Simulation summary

## GeSb$_{2}$Se$_{2}$Te$_{2}$ (R$\bar{3}$m, no. 166), (10$\bar{1}$1) face, t$_{film}$ = 3.5 Å
r2SCAN meta-GGA results
mean density of states in a window of roughly ±0.2 eV centred on E$_{F}$: 0.402 states/eV per atom

## NbSSe (P6$_{3}$mc, no. 186), 2D slab, number of layers: 2
DFT-LDA results
mean density of states in a window of roughly ±0.2 eV centred on E$_{F}$: 0.907 states/eV per atom

## Ti$_{5}$ZrN$_{6}$ (C2/m, no. 12), (100) face, t$_{film}$ = 19.2 Å
r²SCAN+rVV10 results
mean density of states in a window of roughly ±0.2 eV centred on E$_{F}$: 0.430 states/eV per atom

## Zr$_{3}$CN$_{2}$ (Immm, no. 71)
DFT (PBE) results
mean density of states in a window of roughly ±0.2 eV centred on E$_{F}$: 0.283 states/eV per atom

## AlCuCoTi (P4mm, no. 99), (110) face, t$_{film}$ = 7.9 Å
DFT (PBE) results
mean density of states in a window of roughly ±0.2 eV centred on E$_{F}$: 0.715 states/eV per atom

## PdNi2 (P-3m1), (10-10) surface, 4.6 Å film
r2SCAN meta-GGA results
mean density of states in a window of roughly ±0.2 eV centred on E$_{F}$: 0.954 states/eV per atom
spin polarization ratio near the Fermi energy: -70.70 %
largest single-site spin moment (m$_{max}$): 1.006 μB

## NbTa$_{2}$Si$_{6}$ (C222, no. 21)
r2SCAN meta-GGA results
mean density of states in a window of roughly ±0.2 eV centred on E$_{F}$: 0.321 states/eV per atom

## MoTaSe$_{4}$ (Cm, no. 8), 2D slab, 1-layer slab
optB88-vdW results
mean density of states in a window of roughly ±0.2 eV centred on E$_{F}$: 0.605 states/eV per atom

## TaGe2 (P6222), (0001) surface, 9.0 Å film
BLYP results
mean density of states in a window of roughly ±0.2 eV centred on E$_{F}$: 0.840 states/eV per atom

## C49-TiSi$_{2}$, (001) face, t$_{film}$ = 5.3 Å
r2SCAN meta-GGA results
mean density of states in a window of roughly ±0.2 eV centred on E$_{F}$: 0.463 states/eV per atom

## TiSi (Cmmm), (100) surface, 7.3 Å film
LDA (VWN) results
mean density of states in a window of roughly ±0.2 eV centred on E$_{F}$: 0.749 states/eV per atom

## ordered Hf$_{0.5}$Ti$_{0.5}$N (P$\bar{6}$m2, no. 187)
DFT (PBEsol) results
mean density of states in a window of roughly ±0.2 eV centred on E$_{F}$: 0.272 states/eV per atom
⟨v$_{F}$⟩: 4.994 10⁵ m/s